Within r2SCAN, S incorporated on the P sublattice (site 1 of 3) in Al2B6N5P3 in P3m1 (16.7% S) is found to have a unit-cell edge length a of 2.952 angstrom, an avg. dopant–NN distance (4 neighbors) of 1.900 angstrom and a per-atom volume change ΔV/V_0 of -0.353 %.
Within LDA, I incorporated on the Te sublattice in Al2Se2Te in I41md (1 in 8) is found to have a calculated widest gap in the density of states around E_F of 1.582 eV and a calculated HOMO-LUMO gap of 0.121 eV.
F substituting for O (2-fold site) in BaVO3Cl in Pnma (1 in 24) was studied in r²SCAN+D3(BJ)-ATM, where its cell spin magnetic moment equals 1 Bohr magnetons and its highest spin magnetic moment among all atomic sites equals 0.784 Bohr magnetons.
Within SevenNet-l3i5 (machine-learned potential), a neutral Hf-site vacancy in hafnium(IV) sulfide (HfS2) in Fd-3m (24-atom cell, S-rich) (remark: doubtful: the cell, or its vacuum, may be too small for this result) is found to have a ΔE_f of 2.64 eV.
Within PBEsol, In incorporated on the Zn sublattice (site 5 of 6) in Zn6Cd2S5Te3 in P3m1 (1 in 18) is found to have a substitutional energy of 1.52 eV.
Within sX-LDA, a CsBr2(110) slab in I4/mmm (13.8 Å film) is found to have an ionisation energy of 6.40 eV.
an Ag3Pt2Sc3(10-10) slab in P-62m (6.3 Å film) was studied in HSE06 (remark: doubtful: it includes the strain energy of another functional's geometry), where its γ_surf equals 1.77 J/m².
The (010) surface of MnFe3Co in Imm2 (5.2 Å film) was studied in PBEsol, where its mean nearest-neighbour (NN) spacing equals 2.395 angstrom, its film thickness measured between the outermost atomic centers equals 3.849 angstrom and its shortest interatomic contact equals 2.378 angstrom.
Within SevenNet-l3i5 (machine-learned potential), SnIn3Ni2 in Pn-3m is found to have a Hill shear modulus of 23.28 GPa, an E_Hill of 63.54 GPa, a highest Γ-point phonon frequency of the simulation cell of 154.9 cm^-1, a ΔE_mix vs. Fm-3m NiSn2 and Fm-3m NiIn2 of -36.02 meV/atom, a ν_VRH of 0.365 and a longitudinal sound velocity v_l (polycrystalline) of 3.703 km s⁻¹.
A neutral C-site vacancy (next to 4 Hf and 2 Mo) in Mo2Hf2C3 in P-1 (35-atom cell) was studied in rev-vdW-DF2, where its near-Fermi-level density of states (DOS, window half-width ≈ 0.4 eV) equals 0.411 states/eV per atom.
Within WC, a WZr2Ge2(100) slab in P4/mbm (13.6 Å film) (remark: doubtful: it includes the strain energy of another functional's geometry) is found to have a γ_surf of 2.45 J/m².
Within r2SCAN, an IrThSi3(100) slab in I4mm (8.5 Å film) is found to have a near-Fermi-level density of states (DOS, window half-width ≈ 0.2 eV) of 0.302 states/eV per atom.
Mg incorporated on the Nb sublattice in D022 niobium trialuminide (1 in 9) was studied in r²SCAN+SOC, where its substitutional energy equals 2.80 eV.
Within rigid-ion Morse (force field), SrLi2O2 in P-3m1 is found to have a Hill shear modulus of 44.77 GPa, an E_Hill of 114.7 GPa, an elastic modulus C11 of 131.5 GPa, an elastic modulus C12 of 50.15 GPa, an elastic modulus C13 of 63.48 GPa and an elastic modulus C33 of 180.8 GPa.
A neutral Ga vacancy in SrGa2Se2Te2 in Cccm (28-atom cell) was studied in HSE06, where its calculated widest gap in the density of states around E_F equals 1.547 eV, its calculated HOMO-LUMO gap equals 0.000 eV, its cell spin magnetic moment equals 1 Bohr magnetons and its highest spin magnetic moment among all atomic sites equals 0.172 Bohr magnetons.
The (001) surface plane of thallium(I) astatide (TlAt) in Fm-3m (14.0 Å film) was studied in HSE06, where its calculated bandgap energy equals 2.62 eV.
Within r2SCAN, PdMg2 in I4/mcm (remark: doubtful) is found to have a near-Fermi-level density of states (DOS, window half-width ≈ 0.2 eV) of 0.237 states/eV per atom.
Within r²SCAN+SOC, neutral Y on the Pt site in CuPt2Y in P4/mmm (32-atom cell, from the pure elements) (remark: doubtful: it includes the strain energy of another functional's geometry) is found to have a ΔE_f of 2.32 eV.
Within PBEsol, Mg2SiGeO6 in Cm (remark: doubtful) is found to have a direction-averaged optical dielectric constant of 3.685 and a long-wavelength refractive index n_∞ averaged over polarisation directions of 1.920.
Within r²SCAN+SOC, a slab model of the (110) surface of AlCuPt (about 8 Å thick) is found to have a near-Fermi-level density of states (DOS, window half-width ≈ 0.2 eV) of 0.388 states/eV per atom.
Al5Cu5Co2 in P3m1 was studied in WC, where its near-Fermi-level density of states (DOS, window half-width ≈ 0.4 eV) equals 0.542 states/eV per atom, its spin polarization ratio near the Fermi energy equals -22.17 % and its highest spin magnetic moment among all atomic sites equals 0.993 Bohr magnetons.
Within SevenNet-0 (machine-learned potential), SnAgBa in P213 is found to have a V/N of 34.2 A^3/atom.
Within HSE06, HoPtSi in Pnma is found to have a net magnetization of 1.37 μB/atom.
Within PET-OMat-S+D3(BJ) (machine-learned potential), Cl incorporated on the Se sublattice (site 2 of 2) in Zn2SeTe in Pmm2 (1 in 6) is found to have a substitutional energy of 0.46 eV.
Within r²SCAN+D3(BJ), the neutral H interstitial in dilithium peroxide (LiO) in P42/mnm (32-atom cell) (remark: doubtful) is found to have a cell spin magnetic moment of 1 Bohr magnetons.
Within HSE06, neutral Na on the Sr site in RuSr2NaO6 in P21/c (40-atom cell) (remark: doubtful) is found to have a calculated widest gap in the density of states around E_F of 0.498 eV.
Within HSE06, the (110) surface of CaHe2ZrF6 in Fm-3m (9.0 Å film) is found to have an EA of 2.67 eV.
a Ga2Au2Y(100) slab in I4/mmm (4.0 Å film) was studied in PBEsol, where its near-Fermi-level density of states (DOS, window half-width ≈ 0.2 eV) equals 0.637 states/eV per atom.
Within PBEsol, a (001) film of ScAlN2 (about 8 Å thick ({100} on the underlying cubic axes)) is found to have an ionisation energy of 3.14 eV.
Within BEEF-vdW, a HfMgAs2(11-20) slab in R3m (9.5 Å film) is found to have a near-Fermi-level density of states (DOS, window half-width ≈ 0.2 eV) of 0.220 states/eV per atom.
Within PBEsol, As incorporated on the Ge sublattice (next to 1 Ge, 3 Hf and 5 Mo) in Mo3Hf2Ge4 in P21/c (1 in 16) is found to have a substitutional energy of 0.19 eV.
Co4RuZr in F-43m was studied in PBEsol, where its V/N equals 12.4 A^3/atom.